DFT results

Compound, Method, Smallest bond length between C of the adsorbate and Rh of the surface [Å], Longest intra-adsorbate C-C bond length [Å], d_C–H of the adsorbed species [Å]
CHCH2CHC/Rh(211) adsorption system, rev-vdW-DF2, 1.99, 1.53, 1.10